monoclinic ordered Cd0.5Hg0.5Br2 [No. 12], two-dimensional structure, 2-layer-thick film by r²SCAN+rVV10 -> calculated energy band gap 2.43 eV
AuNiO2 [P63/mmc], neutral Li interstitial, 32-atom cell by GGA-PBEsol -> density of electronic states g(E) within roughly 0.4 eV on either side of the Fermi level 0.517 states/eV per atom, spin polarization around the Fermi energy 53.59 %, net spin magnetic moment per cell 7.648 Bohr magnetons, maximum atom-resolved spin moment 0.894 Bohr magnetons
tetragonal ordered Hf0.5Ti0.5O2(001) surface [No. 113], t_film = 12.3 Å by GGA-PBEsol -> surface energy γ 1.83 J/m2
orthorhombic Fe-Pt-Ni compound Fe2PtNi(110) surface [No. 47], t_film = 6.4 Å by GGA-PBE -> surface energy γ 1.86 J/m2
orthorhombic Cu-Al compound Cu3Al(100) surface [No. 59], t_film = 8.5 Å by r²SCAN (remark: doubtful: it includes the strain energy of another functional's geometry) -> surface energy γ 1.53 J/m2
HfTa2C3 [C2/m], Nb substituting for Ta, 1 in 10 by GGA-PBE -> ΔE_sub 0.12 eV
orthorhombic cobalt nickel silicide CoNi2Si6 [No. 69] by LDA -> density of electronic states g(E) within roughly 0.4 eV on either side of the Fermi level 0.165 states/eV per atom
rhombohedral lithium gallium selenide LiGaSe2(11-20) surface [No. 160], t_film = 6.1 Å by LDA (remark: doubtful: it includes the strain energy of another functional's geometry) -> surface energy γ 0.40 J/m2
TaSi3C2Ge2 [Pm] by GGA-PBE -> density of electronic states g(E) within roughly 0.4 eV on either side of the Fermi level 0.208 states/eV per atom
Cs2Pt3S2Se2 [Fmm2], (110) surface, 8.4 Å film by GGA-PBE -> calculated energy band gap 0.00 eV
tetragonal Pt2Si(101) surface, t_film = 6.6 Å by GGA-PBEsol -> mean nearest-neighbor separation 2.395 Å, film thickness (nucleus to nucleus) 4.430 Å, min. internuclear distance 2.362 Å
trigonal nickel sulfide NiS [No. 164] by GGA-PBE -> lattice parameter a 3.449 Å, c 5.193 Å
zincblende AlAs(110) surface, t_film = 10.0 Å by GGA-PBEsol -> EA 4.56 eV [experiment: AlAs (zincblende, F-43m): electron affinity = 3.5 eV (298 K)]
hexagonal barium niobium sulfide BaNbS3 [No. 194], Bi atom occupying a Nb lattice site, site fraction 1/6 by LDA (remark: doubtful: it includes the strain energy of another functional's geometry) -> ΔE_sub 3.19 eV
Bi2O2IBr [Pmn21] by r²SCAN -> static dielectric constant 31.2
skippenite (Bi2Se2Te) [R-3m], sheet, 3 layers by LDA (VWN) -> electron band mass 0.08 mₑ
tetragonal sodium mercury oxide Na2HgO2(110) surface [No. 139], t_film = 9.8 Å by MACE-MPA-0 (machine-learned potential) -> surface energy γ 0.24 J/m2
monoclinic Mo1 Re1 S2 Se2 [No. 11], two-dimensional structure, 2-layer-thick film by LDA -> calculated energy band gap 0.00 eV
Mg3ZnO4 [R-3m], (11-20) surface, 6.0 Å film by rigid-ion Morse (force field) -> surface energy γ 1.98 J/m2
tetragonal Ca1 Cl1 P1 Sr1 [No. 123] by r²SCAN -> calculated energy band gap 0.43 eV
monoclinic Fe-Co-Ni compound FeCoNi [No. 12] by MACE-MPA-0 (machine-learned potential) -> wavenumber of the lowest-lying optical phonon at the Brillouin zone centre (negative if imaginary) 98.98 cm-1
L12 Pt3In, Ga atom occupying an In lattice site, site fraction 1/8 by optB88-vdW (remark: doubtful: it includes the strain energy of another functional's geometry) -> ΔE_sub -0.13 eV
rhombohedral magnesium aluminum niobium oxide Mg2AlNbO6 [No. 146], Ge atom occupying an Al lattice site, site fraction 1/4 by GGA-PBE (remark: doubtful: it includes the strain energy of another functional's geometry) -> ΔE_sub 5.20 eV
trigonal tantalum titanium carbide Ta2TiC3 [No. 164] by GGA-PBEsol -> density of electronic states g(E) within roughly 0.2 eV on either side of the Fermi level 0.314 states/eV per atom